Computed values

* (101) surface of α-cristobalite SiO$_2$ with a single-silanol density of 4.9 nm⁻², etch step (*O)3SiCl + Cl2(g) → (*O)2SiCl2 + *OCl (Cl2 breaking the Si-O back bond), 1.63 nm² cell: r2SCAN+rVV10 (remark: charges from the smooth valence density) Bader charge Q$_B$ (reacting O, TS) -1.10 e, Bader charge Q$_B$ (reacting Si, TS) 3.06 e